r2SCAN+rVV10 shifted to the HSE06 gap predicts that C16H16BrNO5 (P21) has a refractive index at 589 nm (at 33° from c) of 1.71, a refractive index at 589 nm (along b) of 1.78 and a refractive index at 589 nm (at 44° from a) of 1.88.